N12 predicts that SrPt4Ge12 (Im-3) has a D(E) averaged from about 0.4 eV below to about 0.4 eV above EF of 0.481 states/eV per atom. r2SCAN gives BaPtTeO6 (P312) (remark: doubtful) a mh* (harmonic average over directions) of 3.966 m_e. r2SCAN predicts that Ni substituting for Cu (site 2 of 3) in AgCu (R-3m) (6.67% Ni) has an a of 2.763 Å, a c of 65.72 Å, a ⟨d⟩ from the doped site to its 12 NNs of 2.615 Å and an atomic volume change ΔΩ/Ω0 of -0.315 %. PET-MAD-S 1.6 (machine-learned potential) predicts that Cd4ZnS4Se (R3m) has a Voigt–Reuss–Hill shear modulus of 17.10 GPa, a Young's modulus E in the Hill approximation of 46.84 GPa, an elastic constant C11 of 87.61 GPa, an elastic constant C12 of 46.93 GPa, an elastic constant C13 of 43.13 GPa and an elastic constant C33 of 98.12 GPa.